Calculated properties

Crystal  Symmetry  Method  Result
NdYCl3  C2/m  r2SCAN+rVV10  effective hole mass parallel to b 1.4 m₀; hole eff. mass (a direction) 1.8 m₀; effective mass of holes along c* 45 m₀
Mg2CdTeSe2  Cmc21  r2SCAN+rVV10  hole eff. mass (a direction) 0.94 m₀; effective hole mass parallel to b 1.9 m₀; mh* (∥ c) 2.1 m₀
C12H17NS  P21  r2SCAN+rVV10  hole eff. mass (a direction) 1.8 m₀; effective hole mass parallel to b 33 m₀
BaCa2In6O12  P-6  r²SCAN  hole eff. mass (ab plane) 4.8 m₀; mh* (∥ c) 5.4 m₀
K2SnBr6  P21/c  r2SCAN+rVV10  hole effective mass at 11° from the c axis 2.4 m₀; effective hole mass parallel to b 4.3 m₀; hole effective mass at 11° from the a* axis 4.6 m₀
CsAgFeF6  Pnma  r2SCAN+U  mh* (∥ c) 22 m₀
Zn2MnO3  Cc  r2SCAN+U  hole effective mass at 6° from the a* axis 1.1 m₀; effective hole mass parallel to b 2.8 m₀; hole effective mass at 6° from the c axis 6.3 m₀
C16H14CoN4O2S2  P-1  r2SCAN+rVV10  hole eff. mass (a direction) 1.1 m₀
Li2UMoO6  P1  r2SCAN+U  effective mass of holes at an angle of 12° to [10−1] 8.8 m₀; effective mass of holes at an angle of 18° to [1−11] 18 m₀; mh* (3° from b) 45 m₀
K2CdI2F2  I4/mmm  r2SCAN+rVV10  hole eff. mass (ab plane) 1.6 m₀; mh* (∥ c) 13 m₀
EuIr2P2  P3221  r²SCAN  hole eff. mass (ab plane) 15 m₀; mh* (∥ c) 29 m₀
ScTaPt2Sn2  Pmn21  r²SCAN  hole eff. mass (a direction) 0.40 m₀; mh* (∥ c) 0.99 m₀; effective hole mass parallel to b 7.4 m₀